Computed values

Q: What does DFT-r2SCAN give for Bi2O3 (P-3m1)?
A: The cell parameter a is 3.861 Å, the c-axis lattice parameter is 5.934 Å, the ρ is 10.10 g cm⁻³ and the mean distance to the closest neighbouring atom is 2.368 Å.
As measured, Bi2O3 (bismite, P21/c) has a density of 9200 kg/m³ (298 K).

Q: What does DFT-r2SCAN give for Bi3Th5 (P63/mcm)?
A: The cell parameter a is 9.576 Å, the c-axis lattice parameter is 6.494 Å, the ρ is 11.51 g cm⁻³ and the mean distance to the closest neighbouring atom is 3.247 Å.

Task: estimate the rev-vdW-DF2 result for BiO6Pb2Ta (Pmm2).
Answer: cell parameter a 3.941 Å, cell parameter along the b axis 7.975 Å, c-axis lattice parameter 5.396 Å, ρ 8.814 g cm⁻³ and mean distance to the closest neighbouring atom 2.095 Å

Task: estimate the DFT-PBE result for ordered Sc0.6In0.2Al0.2N (Imm2).
Answer: cell parameter a 3.167 Å, cell parameter along the b axis 4.522 Å, c-axis lattice parameter 15.76 Å, ρ 5.102 g cm⁻³ and mean distance to the closest neighbouring atom 2.182 Å